crystal & symmetry & case & functional & remark & E_form [eV] \\
\hline
antifluorite lithium sulfide & Fm3̄m, cubic & neutral vacant S site, 48-atom cell, S-rich growth conditions & r²SCAN & - & 5.32 \\
InCu₃O₂ & R3̄m, rhombohedral & neutral vacant Cu site, supercell size: 24 atoms, reference: pure elements & PBE+rVV10L & doubtful: it includes the strain energy of another functional's geometry & 0.02 \\
ordered Ga₀.₅Al₀.₅Sb & P3m1, trigonal & neutral vacant Sb site (site 1 of 6), supercell size: 36 atoms, reference: pure elements & LDA & doubtful & 2.71 \\
ordered Mg₀.₅Zn₀.₅O & Cm, monoclinic & neutral vacant Zn site (site 2 of 3), supercell size: 36 atoms, reference: pure elements & GGA-PBEsol & doubtful: it includes the strain energy of another functional's geometry & 5.84 \\
TiSiN₂O & P1, triclinic & neutral vacant N site (next to 1 Si and 2 Ti), supercell size: 30 atoms, reference: pure elements & MACE-MPA-0 (machine-learned potential) & - & 3.26 \\
ordered W₀.₅Mo₀.₅P₁.₅As₀.₅ & Cm, monoclinic & neutral antisite As on the Mo sublattice, supercell size: 36 atoms, reference: pure elements & PET-OMat-S (machine-learned potential) & - & 3.34 \\
L10 TiGa & P4/mmm & neutral Ga vacancy, 32-atom cell, Ga-rich & SevenNet-0 (machine-learned potential) & - & 2.24 \\
Ti₄Nb₃Al₉ & P4/mmm, tetragonal & neutral antisite Ti on the Al sublattice (next to 8 Al and 4 Ti), supercell size: 32 atoms, reference: pure elements & GGA-PBEsol & - & -0.76 \\
Au₅CuSn₆ & R3̄, rhombohedral & neutral vacant Au site (site 3 of 3), supercell size: 24 atoms, reference: pure elements & PET-OMAD-S (machine-learned potential) & - & 0.73 \\
inverse perovskite La₃InN & - & neutral vacant N site, supercell size: 40 atoms, reference: pure elements & GGA-PBEsol & - & 3.72 \\
ordered ZrGe₀.₅Si₀.₅O₄ & Cmm2, orthorhombic & neutral vacant Zr site (site 2 of 2), supercell size: 24 atoms, reference: pure elements & MACE-MPA-0+D3(BJ) (machine-learned potential) & - & 14.48 \\
ordered Mg₀.₅Cd₀.₂₅Zn₀.₂₅O & Pm, monoclinic & neutral antisite Mg on the Zn sublattice, supercell size: 32 atoms, reference: pure elements & PBE+D3 & doubtful: it includes the strain energy of another functional's geometry & -2.22 \\
LaSc₃N₄ & Cmmm, orthorhombic & neutral vacant N site (next to 2 La and 4 Sc), supercell size: 32 atoms, reference: pure elements & r²SCAN & doubtful: it includes the strain energy of another functional's geometry & 2.70 \\
K₂SbNbO₆ & Pm, monoclinic & neutral vacant O site (site 3 of 5), supercell size: 30 atoms, reference: pure elements & GGA-PBEsol & - & 4.48 \\
ordered In₀.₅Al₀.₂₅Ga₀.₂₅As₀.₇₅Sb₀.₂₅ & Pm, monoclinic & neutral antisite As on the In sublattice (next to 2 As and 2 Sb), supercell size: 32 atoms, reference: pure elements & MACE-MPA-0 (machine-learned potential) & - & 0.98 \\
ordered Ge₀.₅Si₂.₅N₄ & Pm, monoclinic & neutral antisite Ge on the Si sublattice (site 2 of 5), supercell size: 28 atoms, reference: pure elements & PET-OMat-S (machine-learned potential) & - & 2.50 \\
Hf₃Si₃N₈ & R3, rhombohedral & neutral antisite Si on the Hf sublattice, supercell size: 28 atoms, reference: pure elements & MACE-MPA-0 (machine-learned potential) & - & 2.20 \\
Ta₂NbN₃ & R32, rhombohedral & neutral vacant N site, supercell size: 24 atoms, reference: pure elements & r²SCAN & - & 5.08 \\
ordered Ge₀.₂₅Si₀.₇₅O₂ & C2/m, monoclinic & neutral vacant O site (site 1 of 3), supercell size: 36 atoms, reference: pure elements & GGA-PBE & doubtful: it includes the strain energy of another functional's geometry & 4.73 \\
MgCu2 & Fd-3m & neutral Mg vacancy, 24-atom cell, Cu-rich & PET-MAD-S 1.6 (machine-learned potential) & - & 1.41 \\
Si₇C & C2/m, monoclinic & neutral vacant Si site (site 5 of 7), 32-atom cell, Si-rich growth conditions & GGA-PBE & doubtful: it includes the strain energy of another functional's geometry & 2.00 \\
TiTaSi₄ & Amm2, orthorhombic & neutral vacant Si site (site 3 of 4), supercell size: 30 atoms, reference: pure elements & r²SCAN & - & 0.19 \\
Li₂LaAl & Fm3̄m, cubic & neutral vacant La site, supercell size: 32 atoms, reference: pure elements & GGA-PBE & - & 1.08 \\
RuNi₂AgAl₄ & P4/mmm, tetragonal & neutral vacant Ni site (site 1 of 2), supercell size: 32 atoms, reference: pure elements & GGA-PBEsol & doubtful: it includes the strain energy of another functional's geometry & 1.27 \\